Nb₅Se₄ (I4/m, #87) by LDA => electronic DOS in a window of about ±0.2 eV centered on the Fermi energy 0.573 states/eV per atom
Fe₄Ni₃Mn (Pmmm, #47) by PBEsol (remark: doubtful) => electronic DOS in a window of about ±0.2 eV centered on the Fermi energy 0.724 states/eV per atom, degree of spin polarisation around EF -34.54 %, G_Hill 115.4 GPa, VRH Young's modulus 290.5 GPa, largest atomic spin magnetic moment 2.506 μ_B, ν (Hill average) 0.258
AlInS₂ (R-3m, #166) by SCAN+rVV10 => electronic DOS in a window of about ±0.2 eV centered on the Fermi energy 0.065 states/eV per atom
MoRuIrO₆ (P3m1, #156), (0001)-plane biaxial strain: -3.6% by MS1 (remark: doubtful: the cells may be in different spin or electronic states, so their differences needn't come from the stated change) => electronic DOS in a window of about ±0.2 eV centered on the Fermi energy 0.196 states/eV per atom, degree of spin polarisation around EF 48.87 %, largest atomic spin magnetic moment 1.557 μ_B
Au₄Ge (I-42m, #121), lattice parameters set to Au₄Si values by v2-sregTM => electronic DOS in a window of about ±0.2 eV centered on the Fermi energy 0.120 states/eV per atom
YLuAu₆ (Pmm2, #25), uniaxial strain ∥ [001]: +1.5% by HSE06 => electronic DOS in a window of about ±0.2 eV centered on the Fermi energy 0.289 states/eV per atom, energy relative to the unstrained structure 1.532 meV per atom, uniaxial tensile stress (negative in compression) 1.631 GPa
AuPd₄In (Cmmm, #65) by rVV10 => electronic DOS in a window of about ±0.2 eV centered on the Fermi energy 0.435 states/eV per atom
La3ScBiSb3 (Amm2), on the lattice of La3YBiSb3 by HSE06 => electronic DOS in a window of about ±0.2 eV centered on the Fermi energy 0.076 states/eV per atom
TaNb₂Mo₃ (P2/m, #10), (001)-plane biaxial strain: -1% by rMS-RPBEl => electronic DOS in a window of about ±0.2 eV centered on the Fermi energy 0.644 states/eV per atom
δ-WN (P-6m2), +6.75% shear strain between [0001] and [1-100] by HSE03 => electronic DOS in a window of about ±0.2 eV centered on the Fermi energy 0.472 states/eV per atom, average vF 7.262 10⁵ m/s, energy relative to the unstrained structure 18.66 meV per atom, shear stress component 7.998 GPa
γ-MoC (P-6m2), +1% uniaxial strain along [1-100] by PBEsol => electronic DOS in a window of about ±0.2 eV centered on the Fermi energy 0.213 states/eV per atom, average vF 5.673 10⁵ m/s, energy relative to the unstrained structure 1.890 meV per atom, uniaxial tensile stress (negative in compression) 5.831 GPa
Au₄CuBi₄ (I-42m, #121) by HSE06 => electronic DOS in a window of about ±0.2 eV centered on the Fermi energy 0.415 states/eV per atom
PdCu (Pmmn, #59) by LDA (remark: doubtful: the average over energy may be far from the value at the Fermi level itself, and can even change the other way) => electronic DOS in a window of about ±0.2 eV centered on the Fermi energy 0.634 states/eV per atom
CrRh (Pmma, #51) by r²SCAN => electronic DOS in a window of about ±0.2 eV centered on the Fermi energy 1.027 states/eV per atom, average vF 3.514 10⁵ m/s
IrPt (I4₁/amd, #141) by OFR2 => electronic DOS in a window of about ±0.2 eV centered on the Fermi energy 1.129 states/eV per atom, average vF 4.562 10⁵ m/s
Ta₄RhSn (I422, #97) by optB86b-vdW => electronic DOS in a window of about ±0.2 eV centered on the Fermi energy 0.862 states/eV per atom